DFT results

MoOF5(OH)³⁻ (aq), pentagonal bipyramidal, doublet by B3LYP-D4/C-PCM with 12 explicit outer waters -> mean bond length from Mo to F 2.047 Å, mean bond length from Mo to oxo 1.802 Å, mean bond length from Mo to hydroxide 2.011 Å, number of hydrogen bonds donated to the outer waters 0.00, number of hydrogen bonds accepted from the outer waters 11
[MoOF2(OH)2]- in aqueous media, trigonal bipyramidal, doublet by B3LYP-D4/C-PCM with 12 explicit outer waters -> mean bond length from Mo to F 1.986 Å, mean bond length from Mo to oxo 1.688 Å, mean bond length from Mo to hydroxide 1.934 Å, number of hydrogen bonds donated to the outer waters 2, number of hydrogen bonds accepted from the outer waters 5
aqueous [MoF3(OH)(H2O)2]⁻, octahedral, quartet by B3LYP-D4/C-PCM with 12 explicit outer waters -> mean bond length from Mo to F 2.072 Å, mean bond length from Mo to hydroxide 2.073 Å, mean bond length from Mo to water 2.182 Å, number of hydrogen bonds donated to the outer waters 4, number of hydrogen bonds accepted from the outer waters 8
[MoF4(OH)2]2- (solvent: water), octahedral, triplet by B3LYP-D4/C-PCM with 12 explicit outer waters -> mean bond length from Mo to F 2.025 Å, mean bond length from Mo to hydroxide 1.957 Å, number of hydrogen bonds donated to the outer waters 2, number of hydrogen bonds accepted from the outer waters 7
aqueous [MoO2F3(OH)]²⁻, octahedral, singlet by B3LYP-D4/C-PCM with 12 explicit outer waters -> mean bond length from Mo to F 2.067 Å, mean bond length from Mo to oxo 1.715 Å, mean bond length from Mo to hydroxide 1.953 Å, number of hydrogen bonds donated to the outer waters 1, number of hydrogen bonds accepted from the outer waters 8
[MoF4(H2O)2]- in aqueous media, octahedral, quartet by B3LYP-D4/C-PCM with 12 explicit outer waters -> mean bond length from Mo to F 2.056 Å, mean bond length from Mo to water 2.181 Å, number of hydrogen bonds donated to the outer waters 4, number of hydrogen bonds accepted from the outer waters 7